Simulation summary

- Sr2Fe3O3Se2 (Pbam): r2SCAN shifted to the HSE06 gap refractive index at 589 nm (along a) 2.44, refractive index at 589 nm (along b) 2.46, refractive index at 589 nm (along c) 2.41
- KMgMoF6 (Imma): r2SCAN+U energy of formation -3.21 eV per atom
- Ca2Ni5Zn12 (R-3m): r²SCAN mean Bader charge (Ca) 1.37 e, mean Bader charge (Ni) -0.34 e, mean Bader charge (Zn) -0.09 e
- SrHfO3 (Cmcm): r²SCAN density 7.63 g/cm³ [experimental value: SrHfO3 (orthorhombic perovskite, Pnma): density 7.6 g/cm³]
- NaInBr4 (P2_12_12_1): r2SCAN+rVV10 distance to the next valence band 0.00 eV
- NaBi3O4At2 (Amm2): r2SCAN shifted to the HSE06 gap + spin-orbit coupling refractive index at long wavelengths 2.79, electronic permittivity 7.79, refractive index at 589 nm 2.95, birefringence at long wavelengths 0.328, birefringence at 589 nm 0.137, onset of direct absorption at 1 per μm 1.08 eV
- Ba4AlSi3 (Pmm2): r²SCAN (remark: metallic, and in good metals electrons carry most of the heat) bulk over shear modulus 1.57, longitudinal sound speed 3.74 km/s, transverse sound speed 2.19 km/s, mean sound speed 2.43 km/s, Debye temperature 225 K, minimum lattice thermal conductivity 0.44 W/(m K)
- PdSiTe4 (C2/m): r2SCAN+rVV10 states at the Fermi level 0.16 per eV per atom
- C14H16N2O6Zn (P-1): r2SCAN+rVV10 bulk over shear modulus 2.07, longitudinal sound speed 3.74 km/s, transverse sound speed 2.03 km/s, mean sound speed 2.26 km/s, Debye temperature 322 K, minimum lattice thermal conductivity 0.99 W/(m K)
- CsNaIrCl6 (P312): r2SCAN+rVV10 volume 32.2 Å³ per atom
- FrGaS2 (C2/c): HSE calculated least direct gap 4.16 eV, calculated band gap with spin-orbit coupling 4.14 eV, calculated least direct gap with spin-orbit coupling 4.15 eV
- TbCuIn (P-62m): r²SCAN interband ε2 (3 eV) 13, interband ε2 (5 eV) 6.6